Computed values

PBEsol ΔSCF on r2SCAN+rVV10 geometries predicts that a surface Hf atom (bonded to 6 O, and to O of the adsorbate; 3.0 Å below the adsorbate-free surface's top heavy atom) beside the adsorbed product of the step O-H* + MoO2Cl2 → O-MoO2Cl* + HCl on amorphous HfO₂ with a surface OH density of 6.7 nm⁻² (areal coverage of 0.84 per square nanometer) (remark: its lab check passed, but had no case like this; one small patch, and a learned potential made the glass; the product may have lower forms; less sure for a transition metal in a compound) has a core-level Hf 4f7/2 binding-energy shift (relative to the substrate's own line) of 0.45 eV.